Formula; Symmetry; Functional; Result
Ga5AlNP2As3; Cm; r²SCAN; volume 19.5 Å3/atom
FeMnP2; Pmn21; PBEsol; "unit-cell edge length a 2.948 Å; lattice parameter b 5.178 Å; unit-cell edge length c 5.774 Å; mass density 6.508 g cm⁻³; avg. NN distance rNN 2.220 Å; minimum nearest-neighbour distance 2.218 Å"
B11 ZrAg; P4/nmm; PBEsol; E_form -0.15 eV/atom
Ni2GeSi; P21/m; PBEsol; near-Fermi-level density of states (DOS, window half-width ≈ 0.2 eV) 0.315 states/eV per atom